First-principles data

α-cristobalite SiO2(101) with 4.9 single silanols per nm², reaction O-AlMe(OiPr)* + NH3 → O-Al(NH2)(OiPr)* + CH4 (co-reactant's ligand exchange; following O-H* + AlMe2(OiPr) → O-AlMe(OiPr)* + CH4; the grafted Al is bonded to one O and one OH of the surface), 1.63 nm² cell | ωB97M-V//r2SCAN+rVV10 with a CCSD(T) cluster correction (remark: r2SCAN+rVV10 missed its lab check on barriers) | activation energy from the adsorbed state: 1.82 eV | relative energy of the transition state (zero = separated reactants): 1.01 eV | reverse barrier height with respect to the products in their adsorbed state: 1.86 eV
Si(111):H (1 H per top Si), etch step (*Si)GeH2Cl + HF(g) → *SiH + GeH2ClF(g) (HF breaking the last Ge-Si back bond), 1.15 nm² cell | HSE06-D3(BJ)//r2SCAN+rVV10 (remark: r2SCAN+rVV10 missed its lab check on barriers) | activation energy from the adsorbed state: 2.18 eV | transition state energy E_TS referenced to the free reactants: 1.89 eV | energy barrier for the back reaction from the adsorbed product complex: 1.93 eV